{"formula": "Pd3Pb4", "sg": "C2/m", "xc": "r²SCAN", "mean density of states in a window of roughly ±0.2 eV centred on EF [states/eV per atom]": 0.430}
{"formula": "2H-NbS2", "case": "(0001) plane strained biaxially by +2.25%", "xc": "LDA", "mean density of states in a window of roughly ±0.2 eV centred on EF [states/eV per atom]": 1.002}
{"formula": "Fe3Pd4", "sg": "No. 12", "xc": "BEEF-vdW", "mean density of states in a window of roughly ±0.2 eV centred on EF [states/eV per atom]": 0.847, "spin polarization near the Fermi level [%]": -70.26, "largest local spin magnetic moment μ_spin [μB]": 3.021}
{"formula": "Sc2FeZn4Ge2", "sg": "No. 139", "case": "in the unit cell of Sc2FeAl4Ge2", "xc": "HISS", "mean density of states in a window of roughly ±0.2 eV centred on EF [states/eV per atom]": 0.328, "spin polarization near the Fermi level [%]": -21.69, "largest local spin magnetic moment μ_spin [μB]": 2.809}